* cubic NiSi2 in Fm-3m, no. 225, substrate-free layer, 0.62 nm thick, parallel to the (111) plane, atomic layers: 6, termination: Si on Ni (both surfaces), as-cut outer layer spacing: 0.78 Å, adsorbate: H (ordered, top surface), coverage: 8 atoms/nm²: r2SCAN meta-GGA (remark: magnetic here, unlike the bulk, perhaps spuriously) H height above the topmost atom of the film 1.49 Å, shortest H–Si adsorbate–substrate distance 1.49 Å